Simulation summary

## dissociative electron ionisation of an isolated LuO molecule (products: Lu, O⁺, 2 e⁻)
B2GP-PLYP-D3(BJ)//ωB97X-D3(BJ) results
remark: not checked against measurements; includes a large, rough spin-orbit shift; an atom's spin-orbit lowering may be too small
thermodynamic energy threshold E_thr at 0 K: 20.51 eV

## ion-pair dissociation of gaseous CaI into Ca⁺ and I⁻ by electron impact
r²SCAN-D4//ωB97X-D3(BJ) results
remark: not checked against measurements
thermodynamic energy threshold E_thr at 0 K: 6.01 eV

## the gas-phase dissociative ionization e⁻ + MnBr(CO)5 → Mn(CO)5⁺ + Br + 2 e⁻
r²SCAN-D4//ωB97X-D3(BJ) results
remark: not checked against measurements
thermodynamic energy threshold E_thr at 0 K: 10.57 eV

## the gas-phase ion-pair formation e⁻ + GeH3(OMe) → GeH2(OMe)⁺ + H⁻ + e⁻
PBE0-D3(BJ)//ωB97X-D3(BJ) results
remark: not checked against measurements
thermodynamic energy threshold E_thr at 0 K: 10.11 eV

## gas-phase ion-pair formation e⁻ + Rh(MeCp)(CO)2 → Rh(MeCp)(CO)⁻ + CO⁺ + e⁻
ωB97M-V//ωB97X-D3(BJ) results
remark: not checked against measurements
thermodynamic energy threshold E_thr at 0 K: 14.95 eV

## electron-impact fragmentation of RuFCl₂ gas into the cation RuCl₂⁺ and the atomic anion F⁻
PBE0-D3(BJ)//ωB97X-D3(BJ) results
remark: not checked against measurements
thermodynamic energy threshold E_thr at 0 K: 9.70 eV

## ion-pair dissociation of gaseous InF into In⁺ and F⁻ by electron impact
ωB97M-V//ωB97X-D3(BJ) results
remark: not checked against measurements
thermodynamic energy threshold E_thr at 0 K: 7.78 eV

## gas-phase ion-pair formation e⁻ + ZnCl2(NCMe) → ZnCl2⁻ + MeCN⁺ + e⁻, NCMe: acetonitrile
PBE0-D3(BJ)//ωB97X-D3(BJ) results
remark: not checked against measurements
thermodynamic energy threshold E_thr at 0 K: 11.27 eV

## the gas-phase dissociative electron attachment e⁻ + Me-amd → CH3NC(CH3)NCH2⁻ + H, parent molecule: the neutral radical of the N,N'-dimethylacetamidinato ligand
ωB97M-V//ωB97X-D3(BJ) results
remark: not checked against measurements
thermodynamic energy threshold E_thr at 0 K: 1.61 eV

## gas-phase dissociative ionization e⁻ + SiCpF → SiCp + F⁺ + 2 e⁻
B2GP-PLYP-D3(BJ)//ωB97X-D3(BJ) results
remark: not checked against measurements
thermodynamic energy threshold E_thr at 0 K: 23.66 eV

## reaction SiF(OH)₃(g) + e⁻ → Si(OH)₃(g) + F⁻(g)
ωB97M-V//ωB97X-D3(BJ) results
remark: not checked against measurements
thermodynamic energy threshold E_thr at 0 K: 3.73 eV

## F atom elimination from TaF₅(C₂H₄) upon gas-phase electron capture to leave the TaF₄(C₂H₄)⁻ anion
r²SCAN-D4//ωB97X-D3(BJ) results
remark: not checked against measurements
thermodynamic energy threshold E_thr at 0 K: 3.16 eV